AlN, Ag at the Al position, in the growth that favours it most, with chemical potentials relative to the elements of 0 eV for Ag and -2.23 eV for Al; r²SCAN with HSE06 band edges (remark: not converged with the cell's size; not checked against measurements); formation energy with Fermi level at valence band top (charge +2): 5.13 eV; formation energy with Fermi level at valence band top (charge +1): 4.81 eV; formation energy with Fermi level at valence band top (charge 0): 6.07 eV; formation energy with Fermi level at valence band top (charge -1): 8.02 eV; formation energy with Fermi level at valence band top (charge -2): 10.76 eV; formation energy with Fermi level in mid gap: 5.17 eV
RhSn4 in I41/acd, r2SCAN structure; r²SCAN with spin–orbit coupling + Boltzmann transport with a constant mean free path (remark: not checked against measurements); transverse orbital magnetoresistance Δρ/ρ (averaged over three axes, with field times mean free path at 100 T nm): 5.7 %; transverse orbital magnetoresistance Δρ/ρ (averaged over three axes, with field times mean free path at 1000 T nm): 96 %; longitudinal orbital magnetoresistance Δρ/ρ (averaged over three axes, with field times mean free path at 100 T nm): 2.2 %; longitudinal orbital magnetoresistance Δρ/ρ (averaged over three axes, with field times mean free path at 1000 T nm): 29 %
dissociative electron ionisation of an isolated ZnCl(OAc) molecule into ZnCl⁺, neutral OAc and 2 outgoing electrons; ωB97M-V//ωB97X-D3(BJ) (remark: not checked against measurements); thermochemical threshold energy at 0 K: 13.30 eV
4H-SiC in P63mc, Ir on Si's site, on the hexagonal site of Si, net spin 2 μB at charge -1 and 3 μB at charge -2; DD-r²SCAN (remark: such values missed their lab check); emission width at 0 K (hole capture at charge -2): 0.37 eV
hydroxylated anatase TiO2(001), with 4.7 terminal OH per nm², surface O atom (bonded to 3 Ti; 1.9 Å below the surface's top heavy atom; one of 9 alike); r²SCAN on r²SCAN+rVV10 geometries (remark: the real surface's full reconstruction is left out); Bader charge of O (ground state): -1.20 e; Bader charge of O (with the core hole, counting its charge): -0.77 e; range of the initial-state O 1s shifts over the like atoms (highest less lowest): 0.20 eV
vacancy-compensated Y-doped Pca2₁ Hf₀.₅Zr₀.₅O₂, Y on 6.25% of cation sites and vacancies on 1.56% of O sites, (111) film at -2% biaxial strain, one quasi-random Hf15Zr15Y2O63 cell, single domain, axis 1 the long one and 3 along the polarization as counted from fluorite; r²SCAN (remark: not checked against measurements); piezoelectric constant d33,f of a clamped film (along its normal): -3.57 pm/V
a-InGaZnO (In:Ga:Zn = 1:2:1), Ga atom (neighbours O at 1.83, 1.87 and 1.91 Å; H at 1.53 Å; nearest metal Ga at 3.13 Å; 1.53 Å from the defect) at an O vacancy holding one H (charge -1; as H on metal; the missing O was bonded to 1 In, 2 Ga and 1 Zn; nearest metals Ga at 1.6 Å, In at 1.8 Å, Ga at 2.1 Å, Zn at 2.6 Å and Zn at 3.6 Å); LAK on r²SCAN geometries (remark: such values missed their lab check; a learned potential made the glass; metals trap two of the electrons, and in HSE06 such forms are almost never as stable as charge +1); quadrupole coupling C_Q of ⁷¹Ga: -28.8 MHz; field-gradient asymmetry η: 0.20
m-phase ZrO₂(010) film between TiN(001) contacts with 5.5 added oxygen atoms per square nanometer, Zr atom (bonded to 6 O at 1.95 to 2.18 Å; 3.1 Å into the monoclinic ZrO2(010) from the electrode's outer plane) in a stack; LAK ΔSCF on r²SCAN geometries (remark: atoms' shifts narrowly missed their lab check; one small model of the interface; a final state screened by an electron from the metal, up to 1 eV under the poorly screened one; the oxide's binding energies are probably too high); difference of the Zr 3d binding energy from that of gaseous ZrF4 (the solid's counted from the Fermi level, and the gas's from the vacuum level): -9.22 eV
an O vacancy with added NH near the interface of amorphous Al2O3 on amorphous InGaZnO4, 0.7 Å into the amorphous InGaZnO4 from interface 2; HSE06 (remark: one site in one model; the passivant doesn't stay bonded at the defect); net spin moment (charge state +4): 0.00 μB
fully strained Si₀.₇₅Ge₀.₂₅(001)-(2×1) on the Si lattice, H-covered, in-plane strain −1.0%, reaction GeH4(g) + H* → GeH3* + H2(g) (exchange with a surface group; the molecule's Ge atom gives one of its own H atoms to the leaving group, and takes the surface's) at a surface Si atom, 2.36 nm² cell; r²SCAN+rVV10 (remark: one random arrangement of the alloy; other bonds change too); zero-point correction to the activation barrier (from the adsorbed state): -0.11 eV; zero-point correction to the transition-state energy (relative to the separated reactants): -0.08 eV; zero-point correction to the reaction energy (from the separated reactants to the separated products): -0.10 eV
Ge(100)-(2×1) with two H per dimer, one on each dimer atom, GeCl4 adsorbed, 1.28 nm² cell; r²SCAN+rVV10; change in the cell's dipole moment on adsorption (positive if its positive end points outward): 0.01 e Å; zero-point correction to the adsorption energy: 0.01 eV; harmonic entropy of adsorption (250 °C, 1 bar): -149 J/(mol K)
fifth transition state in the aqueous cleavage of the Si-N bond of SiF3-N(SiH3)2 (a cluster model of silicon nitride) by water (helped by HF), 3 further explicit waters, etchant at 1 mol/L, associative path; at this point: Si-F breaks and 2 H transfers; B3LYP-D4/C-PCM; Si-N distance (bond to the leaving group): 1.962 Å; magnitude of the imaginary frequency: 60 cm-1
C in Fd-3m, under a constant hydrostatic tension of 2 GPa, in tension along [100], other stresses relaxed, stress and strain counted from the hydrostatic state; GGA-PBEsol; true tensile stress (at 1% tensile strain): 10.3 GPa; true tensile stress (at 2.5% tensile strain): 25.3 GPa; true tensile stress (at 5% tensile strain): 49.5 GPa; true tensile stress (at 7.5% tensile strain): 72.4 GPa; true tensile stress (at 10% tensile strain): 93.8 GPa; true tensile stress (at 12.5% tensile strain): 113.6 GPa
dissociative electron attachment to gas-phase CaI₂ yielding CaI⁻ + I; B2GP-PLYP-D3(BJ)//ωB97X-D3(BJ) (remark: not checked against measurements); thermochemical threshold energy at 0 K: 2.26 eV
(-1 5 -4)/(-1 2 -1) asymmetric tilt grain boundary with a 19.1° misorientation about [111] in fcc Cu; LAK + Landauer transport (remark: the same calculation in r2SCAN missed its lab check; a lower structure may exist; may depend on the cell's size; may not be converged); specific resistance: 0.150 fΩ m²; mean electron reflection probability (incident from the (-1 5 -4) grain): 15.9 %; mean electron reflection probability (incident from the (-1 2 -1) grain): 13.4 %; Landauer conductance per area: 0.9753 ×10¹⁵ S/m²
amorphous Si₃N₄, surface groups: 4.3 NH₂/nm² + 4.3 NH/nm², reaction N-H* + MoCl5 → N-MoCl4* + HCl at a full inhibitor layer of 1,2-ethanedithiol (bound by ethanedithiol + NH2* → C2H5S2* + NH3; 3.4 per nm²), less one molecule per cell,, 1.16 nm² cell; r²SCAN+rVV10 (remark: an unconfirmed saddle; one patch of a glass that a learned potential made; the reference layer relaxed to a lower form; the slab has a lower form); Bader charge of the reacting H atom at the transition state: 0.45 e; Bader charge of the reacting Mo atom at the transition state: 2.07 e; Bader charge of the reacting Cl atom at the transition state: -0.73 e
wurtzite Ga0.75Sc0.25N with Lu on 2.08% of the cation sites, stress-free, one quasi-random Ga35Sc12LuN48 cell; LDA (remark: the same calculation in r2SCAN+rVV10 missed its lab check); optical permittivity perpendicular to c: 6.09; optical permittivity along c: 6.26
gas-phase dissociation n-C3F7OCF=CF2 → CF3CFCF2OCFCF2 + F, parent molecule: perfluoro(propyl vinyl ether); PBE0-D3(BJ)//ωB97X-D3(BJ) (remark: not checked against measurements); bond dissociation energy at 0 K: 4.79 eV
wurtzite Al₀.₆₇Sc₀.₃₃N alloyed with B at 4.17% of the cation sites, stress-free, one quasi-random Al30Sc16B2N48 cell; LDA (remark: the same calculation in HSE06 missed its lab check); calculated band gap (counting any defect levels): 2.69 eV
clean (100) surface of TiN, N atom (in C9H24HfN3; bonded to 2 C and Hf) of the adsorbed product of the step Hf(NEtMe)4 → Hf(NEtMe)3* + NEtMe*, coverage 0.86 per nm²; r²SCAN on r²SCAN+rVV10 geometries (remark: the product may have lower forms); Bader charge of N (ground state): -1.30 e
AlI₃ in P2₁/c; rev-vdW-DF2 (remark: not checked against measurements); harmonic free energy of formation at 200 °C (from solid Al and I2 gas at 1 bar): -0.672 eV/atom; harmonic free energy of formation at 300 °C (from solid Al and I2 gas at 1 bar): -0.618 eV/atom; harmonic free energy of formation at 400 °C (from solid Al and I2 gas at 1 bar): -0.565 eV/atom
Al(CH3)3 adsorbed on Al-terminated θ-CuAl2(001) precovered with 15.7 Al per nm², 1.46 nm² cell; rev-vdW-DF2 (remark: the surface itself rearranges; an adsorbed state may be short-lived); net Bader charge on the adsorbate: -0.24 e; work function change on adsorption: -0.17 eV; highest harmonic wavenumber of the adsorbate: 3019 cm-1
interstitial Sb impurity in carbon-doped silicon oxide (SiCOH) with 2 CH3 per 3 Si, charge +1, Fermi level at mid-gap, mean over cells' lowest sites; DD-PBE0 on r²SCAN geometries (remark: not checked against measurements; the glass is a bond-switching model); solution energy (against a free Sb atom): 0.00 eV
L10 AuCu in P4/mmm, (001) top surface, current in that plane and perpendicular to [100], single crystal with fully diffuse surfaces; RPBE + a Boltzmann size-effect model (remark: not checked against measurements; its bulk resistivity comes from a calculation that missed its lab check; the lattice has imaginary phonons at 295 K in one or more functionals); thin-film resistivity at 295 K (5 nm thick): 10.4 μΩ cm; thin-film resistivity at 295 K (10 nm thick): 7.33 μΩ cm; thin-film resistivity at 295 K (20 nm thick): 5.48 μΩ cm
Al(CH3)3 adsorbed on Al/Sc-terminated Al3Sc(111); optB88-vdW//rev-vdW-DF2 (remark: the same calculation in rev-vdW-DF2 missed its lab check on binding energies); harmonic free energy of adsorption at 10 Pa (200 °C): 0.23 eV; harmonic free energy of adsorption at 10 Pa (300 °C): 0.50 eV; harmonic free energy of adsorption at 10 Pa (400 °C): 0.77 eV
Ge vacancy near the interface of pseudomorphic Si₀.₇₅Ge₀.₂₅ on Si(001), 3.4 Å into the Si0.75Ge0.25 from interface 1, at a site bonded to 2 Ge + 2 Si; HSE06 (remark: one site in one model; includes a wider rearrangement of the stack; this method missed its lab check; includes rebonding); vertical level above valence band of Si0.75Ge0.25 (charge -1 to -2): 0.89 eV; relaxation energy after the vertical transition (charge -1 to -2): 0.24 eV; vertical level above valence band of Si0.75Ge0.25 (charge -2 to -1): 0.46 eV; relaxation energy after the vertical transition (charge -2 to -1): 0.20 eV; mass-weighted displacement ΔQ between the charge states (-1/-2): 3.8 amu^½ Å
RhCl₃(ads) → RhCl₂(ads) + Cl(ads) on the Rh(111) surface; rev-vdW-DF2 (remark: this method missed its lab check; it probably has a faster way to split; the saddle is mainly another motion than the bond's breaking); activation barrier from the adsorbed reactant: 0.36 eV; energy of the transition state relative to the gas-phase reactant: -4.56 eV
clean NiSi(010) surface (indexed in Pnma with b as the shortest axis), O atom (in CO; bonded to C) of reacted Mo(CO)6 (split into C5MoO5 (on Ni and Si) and CO (on Ni)), coverage 0.89 per nm²; PBEsol ΔSCF on r²SCAN+rVV10 geometries (remark: not checked against measurements; the thin slab distorts; the surface is metastable, as it has a lower form; other products may be lower); core-level O 1s binding-energy shift (relative to O bonded to C in gaseous hexacarbonylmolybdenum, after adding the adsorbate-free surface's work function): -2.24 eV
Al/P co-substituted Hf₀.₅Zr₀.₅O₂ (monoclinic, P21/c) with cation fractions of 9.38% and 9.38%, respectively, stress-free, one quasi-random Hf13Zr13Al3P3O64 cell; r²SCAN+rVV10 (remark: not checked against measurements); shortest edge of the pseudocubic cell: 5.042 Å; middle edge of the pseudocubic cell: 5.146 Å; longest edge of the pseudocubic cell: 5.337 Å
gaseous NiOBr, name: bromooxonickel; ωB97M-V//ωB97X-D3(BJ) (remark: spin-contaminated); Br 4p share of the orbital emptied by vertical ionization: 93 %; Ni 3d share of the orbital emptied by vertical ionization: 6 %; root-mean-square radius of the orbital emptied by vertical ionization: 1.4 Å
the reaction CH3CH2CH2CH2* → CH3CH2CH2CH* + H* on Ru/Si-terminated CsCl-type RuSi(110); rev-vdW-DF2 (remark: this method missed its lab check); activation barrier from the adsorbed reactant: 0.77 eV
the gas-phase reaction CH3N(CH3)CH2CH2NCH2 → HN(CH3)2 + CH2CHNCH2; ωB97M-V//PBE0-D3(BJ) (remark: not checked against measurements); reaction enthalpy at 298 K: 65.6 kJ/mol